Simulation summary

We ran r2SCAN meta-GGA on an O atom (bonded to 1 Ga and 2 Zn; 3.81 Å from the defect) at interstitial H (charge +1; as a hydroxyl; nearest metals Ga at 2.5 Å, In at 2.7 Å, In at 2.7 Å, In at 2.8 Å and Zn at 3.1 Å) in low-density amorphous InGaZnO$_{4}$ (5.53 g/cm³) (remark: not checked against measurements; a learned potential made the glass; without the cell's charged background, about 0.2 eV higher per unit of positive charge; with the core hole its sign may differ) and found that its initial-state O 1s binding energy relative to the average for oxygen in the defect-free film is 0.03 eV and its initial-state O 1s core-level shift (CLS) from the same atom's binding energy in the pristine structure is 0.09 eV.

We ran optB88-vdW//r2SCAN+rVV10 on the reaction O-H* + TiBr4 → O-TiBr3* + HBr on amorphous SiO$_{2}$ with 4.1 OH/nm² (surface cell area 1.45 nm²) (remark: r2SCAN+rVV10 missed its lab check on barriers; a higher saddle may lie on the way; a lower path may exist; one patch of a glass that a learned potential made; the slab has a lower form) and found that its apparent activation energy relative to the separated reactants is -0.24 eV.